Calculated properties

According to TM, the (101̄0) face of PtNi₂Al₃ [P3̄m1, #164] (d_slab = 3.6 Å) (remark: doubtful) has a density of states within about 0.2 eV of the Fermi level of 0.613 states/eV per atom.
According to r2SCAN+D3(BJ)-ATM, the (100) face of Ti₂VGe₂ [P4/mbm, #127] (d_slab = 9.8 Å) has a density of states within about 0.2 eV of the Fermi level of 0.583 states/eV per atom, a spin polarisation near the Fermi level of -31.65 % and a largest spin moment on one atom of 2.193 μB.
According to r2SCAN+SOC, the (0001) face of Ir₂In₃ [P3̄m1, #164] (d_slab = 11.0 Å) has a density of states within about 0.2 eV of the Fermi level of 0.550 states/eV per atom.
According to r2SCAN, the (101) surface of MoIr5Al4 [P4/mmm] (8.6 Å film) has a density of states within about 0.2 eV of the Fermi level of 0.433 states/eV per atom.
According to HSE06, BaIr [P6₃/mmc, #194] has a density of states within about 0.2 eV of the Fermi level of 1.092 states/eV per atom.
According to r2SCAN, ScZrGe₄ [Amm2, #38] has a density of states within about 0.2 eV of the Fermi level of 0.281 states/eV per atom.
According to r2SCAN+D3(BJ)-ATM+SOC, Nb₄V₂Mo₃ [P3̄m1, #164] has a density of states within about 0.2 eV of the Fermi level of 1.028 states/eV per atom.
At the PBEsol level, the (001) face of Au₅Cu₄ [I4/mmm, #139] (d_slab = 3.6 Å) (remark: doubtful) shows a density of states within about 0.2 eV of the Fermi level of 0.421 states/eV per atom.
According to PBEsol, a (101̄0)-oriented film of Sr₂Cu₃Al₆ (≈13-Å-thick layer with the outermost Cu substituted by Au, indices in the ordered crystal's lattice basis) has a density of states within about 0.2 eV of the Fermi level of 0.414 states/eV per atom.
At the r2SCAN level, the (001) face of rock-salt TaC [Fm3̄m, #225] (d_slab = 4.4 Å) shows a density of states within about 0.2 eV of the Fermi level of 0.334 states/eV per atom.
At the WC level, a (10-11) film of Pt2PdIn4 (about 7 Å thick (on the ordered crystal's own axes)) (remark: doubtful) shows a density of states within about 0.2 eV of the Fermi level of 0.436 states/eV per atom.
According to PBEsol, the (001) face of RhIn₄ [P4/mmm, #123] (d_slab = 17.9 Å) has a density of states within about 0.2 eV of the Fermi level of 0.499 states/eV per atom.
According to r2SCAN, the (110) face of V₄CrMn₃ [P4/mmm, #123] (d_slab = 10.1 Å) has a density of states within about 0.2 eV of the Fermi level of 0.879 states/eV per atom.
According to r2SCAN+rVV10, the (110) face of ScIrCoSn [F4̄3m, #216] (d_slab = 4.4 Å) (remark: doubtful) has a density of states within about 0.2 eV of the Fermi level of 0.548 states/eV per atom.
At the r2SCAN level, Y₃AgCu₂ [P4/mmm, #123] shows a density of states within about 0.2 eV of the Fermi level of 0.555 states/eV per atom.
At the HSE06 level, the (010) surface of Y2CuAl3 [Cm] (11.1 Å film) (remark: doubtful) shows a density of states within about 0.2 eV of the Fermi level of 0.494 states/eV per atom.
According to HSE06, the (010) surface of Hf2PtGe2 [C2/m] (8.1 Å film) has a density of states within about 0.2 eV of the Fermi level of 0.491 states/eV per atom.
According to HSE06, a (010)-oriented film of Co₅Pt₆Cu (film thickness ca. 11 Å, Miller indices {110} in the underlying tetragonal lattice, Fe substitution at the outermost Co positions) (remark: doubtful: the cells may be in different spin or electronic states, so their differences needn't come from the stated change) has a density of states within about 0.2 eV of the Fermi level of 0.330 states/eV per atom, a spin polarisation near the Fermi level of -35.32 % and a largest spin moment on one atom of 3.690 μB.
At the rev-vdW-DF2 level, ordered W₀.₅Mo₀.₅Pt₂ [P4/mmm, #123] shows a density of states within about 0.2 eV of the Fermi level of 0.656 states/eV per atom.
At the MS0 level, the (110) face of Ta₃Cr [P4/mmm, #123] (d_slab = 4.5 Å) (remark: doubtful) shows a density of states within about 0.2 eV of the Fermi level of 1.442 states/eV per atom.
At the r2SCAN level, an atomically thin sheet of CrSb₃S₈ [R3̄m, #166] (1-layer) shows a density of states within about 0.2 eV of the Fermi level of 0.282 states/eV per atom, a spin polarisation near the Fermi level of 2.50 % and a largest spin moment on one atom of 2.562 μB.
At the TM level, the (110) face of FeCoNi₃ [I4mm, #107] (d_slab = 6.9 Å) shows a density of states within about 0.2 eV of the Fermi level of 1.129 states/eV per atom, a spin polarisation near the Fermi level of -69.37 % and a largest spin moment on one atom of 3.018 μB.
At the r2SCAN+rVV10 level, Hf₂VS₄Se₂ [C2/m, #12] shows a density of states within about 0.2 eV of the Fermi level of 0.218 states/eV per atom, a spin polarisation near the Fermi level of 73.88 % and a largest spin moment on one atom of 1.178 μB.
At the SCAN+rVV10 level, the (101̄1) face of Au₃Sb₂ [P3̄m1, #164] (d_slab = 9.5 Å) shows a density of states within about 0.2 eV of the Fermi level of 0.416 states/eV per atom.
At the mBEEF level, a (110) film of Zr4NbPd3 (about 7 Å thick, with Pt for the outermost Pd) shows a density of states within about 0.2 eV of the Fermi level of 1.296 states/eV per atom.
At the optPBE-vdW level, the (001) face of Hf₂ZrCN₂ [Immm, #71] (d_slab = 9.7 Å) shows a density of states within about 0.2 eV of the Fermi level of 0.500 states/eV per atom.
At the MS1 level, the (110) face of FePt₄Pd₄ [I4/mmm, #139] (d_slab = 11.6 Å) shows a density of states within about 0.2 eV of the Fermi level of 1.008 states/eV per atom, a spin polarisation near the Fermi level of -5.74 % and a largest spin moment on one atom of 3.508 μB.
At the r2SCAN+rVV10 level, an atomically thin sheet of Si₂Te₃ [P3̄1m, #162] (1-layer) shows a density of states within about 0.2 eV of the Fermi level of 0.427 states/eV per atom.
According to LDA, Y₃AgZn₂ [P4/mmm, #123] has a density of states within about 0.2 eV of the Fermi level of 0.994 states/eV per atom.
At the r2SCAN level, a (10-10) film of CoNiGe (about 11 Å thick (on the ordered crystal's own axes), with Ir for the outermost Co) shows a density of states within about 0.2 eV of the Fermi level of 0.700 states/eV per atom, a spin polarisation near the Fermi level of -36.02 % and a largest spin moment on one atom of 1.373 μB.
According to PBEsol, the (100) surface of VW8 [I4/mmm] (4.7 Å film) has a density of states within about 0.2 eV of the Fermi level of 0.903 states/eV per atom.
According to LDA, an atomically thin sheet of SbP [P1̄, #2] (4L) has a density of states within about 0.2 eV of the Fermi level of 0.168 states/eV per atom.